First-principles data

| Crystal | Symmetry | Case | Functional | Remark | Result |
|---|---|---|---|---|---|
| Zr$_5$CuBi$_3$ | P6$_3$/mcm, hexagonal | - | r2SCAN | - | rms displacement along one axis at 0 K (Zr) 0.037 Å; rms displacement along one axis at 0 K (Cu) 0.046 Å; rms displacement along one axis at 0 K (Bi) 0.030 Å |
| chalcopyrite-type LiPN$_2$ | - | - | r2SCAN | - | mean longitudinal polar phonon 110 meV |
| La$_2$ZrS$_5$ | Pnma, orthorhombic | at 300 K | r2SCAN | - | lattice thermal conductivity (a) 1.7 W/(m K); lattice thermal conductivity (b) 2.7 W/(m K); lattice thermal conductivity (c) 2.2 W/(m K) |
| ilmenite-type lithium metaarsenate | R$\bar{3}$, rhombohedral | - | r2SCAN | - | electronic permittivity 3.34; ionic permittivity 6.81; refractive index 1.83; birefringence 0.203; reflectance below the gap 0.086; electronic polarisability 4.96 Å³ per formula unit |
| Ca$_6$NiN$_5$ | P6$_3$/mcm, hexagonal | - | r2SCAN | without LO-TO splitting | highest zone-center phonon 685 cm⁻¹ |
| BaGeIrO$_6$ | P312, trigonal | - | r2SCAN and HSE06 | signs depend on the cell's orientation | piezoelectric stress coefficient (e14) -0.09 C/m²; piezoelectric stress coefficient (e22) 0.31 C/m² |
| Cu$_2$WO$_5$ | C2/m, monoclinic | at 300 K | r2SCAN | - | lattice thermal conductivity 1.6 W/(m K); isotopically pure lattice thermal conductivity 1.6 W/(m K); lattice thermal conductivity in 100 nm grains 1.4 W/(m K); lattice thermal diffusivity 0.67 mm²/s; isochoric heat capacity 2.38 MJ/(m³ K); heat capacity weighted anharmonic linewidth percent of frequency 6.3 |
| Fe$_2$V(PO$_4$)$_3$ | C2/c, monoclinic | - | r2SCAN+U | - | vibrational free energy (50 K) 91 meV/atom; vibrational free energy (100 K) 90 meV/atom; vibrational free energy (200 K) 83 meV/atom; vibrational free energy (298 K) 69 meV/atom; vibrational free energy (600 K) -2 meV/atom; vibrational free energy (1000 K) -149 meV/atom |
| TaTeO$_5$ | P1, triclinic | - | r2SCAN | signs depend on the cell's orientation | piezoelectric strain coefficient (d11) -0.9 pC/N; piezoelectric strain coefficient (d12) -0.7 pC/N; piezoelectric strain coefficient (d13) -3.2 pC/N; piezoelectric strain coefficient (d14) 2.9 pC/N; piezoelectric strain coefficient (d15) 3.7 pC/N; piezoelectric strain coefficient (d16) -5.3 pC/N |
| kesterite-type CZGeS | - | - | r2SCAN | - | compliances at 0 K (S11 + S12) 10.2 1/TPa; compliances at 0 K (S13) -5.98 1/TPa; compliances at 0 K (S33) 15.9 1/TPa |
| ullmannite-type PdSbS | P2$_1$3, cubic | - | PBEsol with spin–orbit coupling | - | electron phonon coupling lambda 0.40; three lowest branches share of lambda 12 %; superconducting temperature 0.28 K; superconducting temperature anisotropic 0.34 K; superconducting temperature by McMillan's formula 0.34 K; superconducting temperature by Allen and Dynes formula 0.35 K |
| Sr3YCr2O8 | P1 | - | r2SCAN+U and HSE06 | - | largest longitudinal e 0.73 C/m²; largest longitudinal d 3.7 pC/N; largest shear d 6.0 pC/N; size of hydrostatic d 3.0 pC/N; largest longitudinal g 20.4 mV m/N; largest thickness coupling k2 1.3 % |
| Sr$_2$ErRuO$_6$ double perovskite | - | - | r2SCAN | - | mean on site force constant (Sr) 98 N/m; mean on site force constant (Er) 273 N/m; mean on site force constant (Ru) 566 N/m; mean on site force constant (O) 178 N/m |
| BaYCuTe$_2$S | Cmcm, orthorhombic | hole carriers | HSE06 with spin–orbit coupling | - | highest power factor over relaxation time (300 K) 6.6 ×10¹⁰ W/(m K² s); highest power factor over relaxation time (600 K) 18 ×10¹⁰ W/(m K² s); highest power factor over relaxation time (900 K) 30 ×10¹⁰ W/(m K² s) |
| Sr$_3$Ga$_2$As$_4$ | C2/c, monoclinic | - | HSE06 with spin–orbit coupling | - | undoped carriers of each sign (900 K) 1.5e+16 per cm³ |
| NaDyNiWO$_6$ | P2$_1$, monoclinic | - | r2SCAN+U and HSE06 | signs depend on the cell's orientation | piezoelectric strain coefficient (d14) 0.7 pC/N; piezoelectric strain coefficient (d16) 2.6 pC/N; piezoelectric strain coefficient (d21) 1.6 pC/N; piezoelectric strain coefficient (d22) 0.8 pC/N; piezoelectric strain coefficient (d23) 0.8 pC/N; piezoelectric strain coefficient (d25) -2.4 pC/N |
| Mg$_2$Ga$_2$Se$_5$ | P$\bar{3}$m1, trigonal | hole carriers | HSE06 with spin–orbit coupling | - | highest power factor over relaxation time (with a coefficient of at least 100 microvolt per K, 300 K) 2.5 ×10¹⁰ W/(m K² s) |
| SrIrF$_6$ | R$\bar{3}$, rhombohedral | - | r2SCAN | - | energy above hull 34 meV/atom; cohesive energy 4.42 eV/atom; density 5.12 g/cm³; formation energy with spin-orbit coupling -2.681 eV/atom |
| germanium disulphide (GeS$_2$) | I$\bar{4}$2d, tetragonal | hole carriers | PBEsol on HSE06 bands with spin–orbit coupling | The power factor isn't converged with the carriers' mesh of wavevectors | highest phonon energy 52 meV |
| Ca2FeN2 | C2/m | - | r2SCAN | - | rms displacement along one axis at 298 K (Ca) 0.082 Å; rms displacement along one axis at 298 K (Fe) 0.076 Å; rms displacement along one axis at 298 K (N) 0.084 Å |
| NaInS$_2$ | R$\bar{3}$m, rhombohedral | at 300 K | r2SCAN | - | frequency below which heat is carried in 100 nm grains (50%) 80 cm-1; frequency below which heat is carried in 100 nm grains (90%) 202 cm-1 |
| GeSi64 | P-43m | - | r2SCAN | - | highest mode slope 5.6 cm-1/GPa; highest mode Gruneisen parameter 1.06; least Gruneisen parameter of modes from 50 cm-1 -1.5; bulk modulus 95 GPa |
| sulvanite Cu$_3$NbTe$_4$ | - | - | r2SCAN and r2SCAN+rVV10 | - | highest polar longitudinal frequency 265 cm-1 |
| ZnCo(PO$_4$)(OH) | P$\bar{1}$, triclinic | - | r2SCAN+U | - | theoretical band gap 3.58 eV |